PBEsol on HSE06 geometries predicts that As on Ga's site next to B on Ga's site in zinc-blende GaAs in F-43m (charge +1, spin 1/2, about Cs symmetry, nucleus: As with 1 As at 2.49 Å and 3 Ga at 2.49 Å, 4.15 Å from the atom with the most spin, mean of 2 alike) has an eQV_zz/h at the ⁷⁵As nucleus of 126 MHz and a N↑ − N↓ in the atom's Voronoi cell of 0.074 electrons.